{"compound": "Pd3KBr7", "space_group": "R3", "system": "gap: HSE06, wavelength: 589, thickness: 500", "method": "r2SCAN+rVV10 with independent particles and HSE06's gap, at long wavelengths", "zero-frequency IPA refractive index n(0)": 2.53, "static birefringence Δn (IPA)": 0.116}
{"compound": "BaSi2B2O8", "space_group": "P-3", "method": "HSE06", "computed Eg^dir [eV]": 7.13}
{"compound": "NdSnSb3", "space_group": "C2/m", "method": "r2SCAN+rVV10", "E_form [eV per atom]": -0.5}
{"compound": "CuCrCl4", "space_group": "P4/mmm", "method": "r2SCAN", "volume per atom [Å3/atom]": 33}
{"compound": "Ba4Fe3TiO12", "space_group": "P3m1", "method": "r2SCAN", "remark": "the magnetic order is undecided", "maximum local magnetic moment [μ_B]": 3.53, "magnetic polarization J [T]": 0.17, "min(E_non-FM) − EFM [meV per magnetic atom]": -47}
{"compound": "Tl2AgCuTe2", "space_group": "Pmc21", "method": "r2SCAN+rVV10", "bulk modulus B0 [GPa]": 48}
{"compound": "Ga2CoLi", "space_group": "Fm-3m", "method": "r2SCAN", "volume per atom [Å3/atom]": 12}
{"compound": "α-nickel sulphide", "space_group": "P63/mmc", "method": "r2SCAN", "maximum local magnetic moment [μ_B]": 1.21, "magnetic polarization J [T]": 0.00, "min(E_non-FM) − EFM [meV per magnetic atom]": -271, "experiment": "ordered moment 1.7 μB (hexagonal, for Ni, neutron diffraction)"}